Simulation summary

Calculations on the gas-phase dissociative electron attachment e⁻ + SnMe3(SMe) → SnMe2(SMe) + CH3⁻ with PBE0-D3(BJ)//ωB97X-D3(BJ) (remark: not checked against measurements) yield a thermochemical onset at 0 K of 2.85 eV.
Calculations on the gas-phase DEA channel Si(NH2) + e⁻ → Si⁻ + NH2 with CCSD(T)//ωB97X-D3(BJ) (remark: not checked against measurements) yield a thermochemical onset at 0 K of 2.94 eV.
With PBE0-D3(BJ)//ωB97X-D3(BJ), we obtain for the gas-phase dissociative electron attachment e⁻ + tBu-dad → (CH3)3CNCHCHNC(CH2)(CH3)2 + H⁻ (parent molecule: 1,4-di-tert-butyl-1,4-diazabutadiene) (remark: not checked against measurements) a thermochemical onset at 0 K of 3.60 eV.
Calculations on the gas-phase dissociative electron attachment e⁻ + CF3CHO → CF3⁻ + HCO (parent molecule: trifluoroacetaldehyde) with B2GP-PLYP-D3(BJ)//ωB97X-D3(BJ) (remark: not checked against measurements) yield a thermochemical onset at 0 K of 1.73 eV.